Formula	Space group	System	Theory	γ_surf [J/m^2]
CsAlBr4	Pnma	(100) surface, ending in Br over Cs	r²SCAN+rVV10	0.18
triclinic V₆Fe₄Mn₃O₂₄ (010)	P-1	terminated by O (out of FeO₃) over FeO₂ (out of FeO₃) and V	r²SCAN+U	0.62
monoclinic MnBa₃Sb₂O₉ (110)	C2/c	terminated by a half layer of Ba₂Mn₂ over O	r²SCAN+U	0.92
Ca2Au	Pnma	(001) surface, ending in Ca over Au, Ca and Ca	r2SCAN	0.59
epsilon1-copper germanide (001)	Pmmn	terminated by CuGe over 2 Cu	r2SCAN	1.04
tetragonal MoNb₄Sb₄ (310)	I4/m	terminated by Sb (out of NbSb) over Nb, Sb, Nb (out of NbSb) and Mo	r2SCAN	0.91
orthorhombic SnFeAg₂Se₄ (010)	Pmn2₁	terminated by 2 Se over 2 Ag	r²SCAN+rVV10	0.28
monoclinic C₄H₈K₂N₄NiO₁₀ (11-1)	P2₁/c	terminated by O (out of CHON) over a half layer of C₂O₂, H₂O₂, KHO₂N, C, CHN (out of CHON) and KHO	r²SCAN+U+rVV10	0.43
ψ-In₂Au₃ (0001)	-	terminated by In over Au	r2SCAN	0.65
Ba2Au3	Cmcm	(010) surface, ending in Ba over Au	r2SCAN	0.33
cubic HgHo (110)	Pm-3m	terminated by HgHo over HgHo	r2SCAN	1.04
CuCd2InS4	I-42m	(001) surface, ending in half a plane of Cd over 2 S	r2SCAN	0.69
double perovskite strontium nickel molybdate (101)	I4/m	terminated by a half layer of Ni over O	r²SCAN+U	1.20
rhombohedral aluminium carbide (10-11)	-	terminated by Al over C, Al and C	r2SCAN	1.64
tetragonal indium monoxide (InO)	I4/mmm	(101) face, terminated by O over In	r2SCAN	0.68
hexagonal Bi₃Ba₅ (10-11)	P6₃/mcm	terminated by Bi over a half layer of Ba and Ba	r²SCAN+rVV10	0.65
hexagonal Rh₅B₄ (10-11)	P6₃/mmc	terminated by Rh over Rh (out of RhB), B, B, B (out of RhB), Rh, B and Rh	r2SCAN	2.60
tetragonal Bi₂Pd₄Zr₃Sb₂ (100)	I-42m	terminated by 2 Pd over Zr₃Bi₂Sb₂	r2SCAN	1.25
triclinic Ru₂Bi₄O₁₁ (010)	P-1	terminated by BiO over O and Bi	r2SCAN	0.60
RuIr2	P-3m1	(01-11) surface, ending in RuIr2 over RuIr2	r2SCAN	2.60
trigonal IrInLaO₆ (10-10)	P-31c	terminated by In (out of InIrO₂) over 2 O, IrO₂ (out of InIrO₂), 2 O, 2 La, 2 O and InIrO₂	r2SCAN	1.13
MgCu2-type Ni₂Y (311)	-	terminated by a half layer of Ni over Y	r2SCAN	1.62
rhombohedral AlFe₃C (11-20)	R-3m	terminated by a half layer of Fe over FeAlC	r2SCAN	2.28
Ca4P2Te	I-42d	(110) surface, ending in half a plane of Ca over P, Ca, Te, Ca, P, 2 Ca and P	r²SCAN+rVV10	1.02